According to r2SCAN+rVV10, a single Fe adatom at a close-packed step of Pt(100) has a first-neighbor distance to Pt at the foot of the step of 2.46 Å, a Bader charge at the foot of the step of 0.91 e and a size of the Hirshfeld local spin moment at the step foot of 3.67 μB.
At the r2SCAN+rVV10 level, the Co adatom on pseudomorphic 2 ML Pt/Ir(111) (remark: the added element's arrangement is assumed) shows a closest Pt separation at the diffusion saddle point (lowest-barrier hop) of 2.38 Å, a transition-state height above the clean surface's topmost atom, for the lowest-barrier hop of 1.89 Å, a net Bader charge at the saddle point of the lowest-energy hopping path of 0.67 e and an abs(μ_spin) on the adatom (Hirshfeld, easiest-hop saddle) of 2.49 μB.